First-principles data

Calculations on SrEu(CO3)2 (Pmm2) with r2SCAN+U, with Eu²⁺ and U = 5 eV yield an energy position of the first unoccupied 4f state from r²SCAN+U of 12.4 eV and a r2SCAN+U energy of the highest occupied 4f state of 1.5 eV. With r2SCAN meta-GGA, we obtain for wurtzite cadmium sulphide a total magnetic moment per atom of 0.00 μB per atom. Experiment gives FeAsTe (P21/c) a density of 7.98 g/cm³ (arsenopyrite type, 298 K, X-ray density). Calculations on arsenopyrite-type FeAsTe with r2SCAN meta-GGA yield a ρ of 7.94 g/cm³, an E$_{compound}$ − E$_{competing}$ phases of 112 meV atom⁻¹ and a cohesive energy (E$_{coh}$) of 3.27 eV atom⁻¹. Experiment gives Bi2SnTe4 (R-3m) a density of 7.49 g/cm³ (trigonal, calculated from lattice parameters). Calculations on Bi2SnTe4 (R-3m) with r2SCAN+rVV10 yield a ρ of 7.29 g/cm³ and a cohesive energy (E$_{coh}$) of 2.93 eV atom⁻¹. With r2SCAN meta-GGA, we obtain for rhombohedral rubidium dichloroiodide (R$\bar{3}$m, No. 166) a volume of 33.8 Å^3/atom. With r2SCAN meta-GGA, we obtain for orthorhombic DyAsS (Pnma, No. 62) a ΔH$_{f}$ of -1.81 eV atom⁻¹. Calculations on monoclinic MnNbI$_{4}$ (P2/m, No. 10) with r2SCAN+U+rVV10 yield a ρ of 5.41 g/cm³. Calculations on beta-hafnium nitride chloride with GGA-PBE yield a ΔH$_{f}$ of -1.84 eV atom⁻¹.